formula	space group	case	functional	remark	result	expt.
lithium selenoindate	P3m1, trigonal	-	DFT-HSE06	-	calculated lowest direct bandgap 0.903 eV	LiInSe2 (orthorhombic, Pna21): band gap = 2.86 eV (direct)
Bi3La5	P6_3/mcm, hexagonal	-	DFT-r2SCAN	-	theoretical density 7.940 g/cm^3; average nearest-neighbour interatomic distance 3.307 Å; lattice parameter along the a axis 9.728 Å; unit cell dimension c 6.745 Å; Bi-site bond length averaged over the 11 nearest neighbours 3.573 Å	-
Zr2Ge2TeO	P4mm	at 10 GPa	DFT-PBE	-	cell volume per atom 17.4 A^3/atom	-
platinum(IV) selenide	-	2D sheet, uniaxial strain of +1% in the sheet plane, transverse to the shortest primitive vector	DFT-PBEsol	-	E_strained − E_unstrained 0.775 meV/atom; uniaxial stress (tension positive) 0.668 N/m	-
Ge7Pb	Pmm2, orthorhombic	-	GFN1-xTB (tight binding)	-	Θ_D (elastic) 247.7 K	-
AlGaSe3	Imma, orthorhombic	-	DFT-PBEsol	-	D(E) averaged from about 0.2 eV below to about 0.2 eV above E_F 0.207 states/eV per atom	-
AgBi2In	Immm, orthorhombic	(001)-plane biaxial strain: -1%	DFT-PBE	doubtful	E_strained − E_unstrained 0.908 meV/atom	-
ordered Nb0.25Ta0.75Si	Pmmm, orthorhombic	5 GPa	DFT-r2SCAN	-	D(E) averaged from about 0.2 eV below to about 0.2 eV above E_F 0.368 states/eV per atom	-
BaP2Pb2	P-3m1, trigonal	-	PET-OMat-S (machine-learned potential)	-	softest optical mode frequency at q = 0 (negative if unstable) 39.92 1/cm	-
Hg5SSe3Te	Imm2, orthorhombic	-	PET-OMat-S (machine-learned potential)	without LO-TO splitting	highest Γ-point phonon frequency 207 1/cm	-
Fe5Co2PtNi2	P4/mmm	-	DFT-PBE	-	net magnetization 1.89 Bohr magnetons per atom	-
LaPd2Si2	I4/mmm, tetragonal	(001)-plane biaxial strain: -0.75%	DFT-PBE	-	strain perpendicular to the (001) plane 0.750 %	-
Mo2SSe3	-	sheet, +4% uniaxial strain along a shortest lattice vector	DFT-HSE06	-	calculated lowest direct bandgap 1.806 eV	-
ordered MgSe0.2Te0.8	R3m, rhombohedral	-	MACE-MPA-0 (machine-learned potential)	-	elastic stiffness coefficient c44 10.57 GPa	-
ReZn	Pm-3m, cubic	with the lattice vectors of MnZn	WC	-	D(E) averaged from about 0.2 eV below to about 0.2 eV above E_F 0.709 states/eV per atom; average Fermi velocity 6.413 10⁵ m/s	-
Ba3O9SnZr2	P4/mmm, tetragonal	3 GPa	SCAN	-	cell volume per atom 14.3 A^3/atom	-